Simulation summary

the TaW$_2$Mo$_3$(010) surface (Cmm2, no. 35) (6.7 Å slab) was studied in PBEsol, where its average DOS within approximately ±0.2 eV of the Fermi level equals 0.850 states/eV per atom.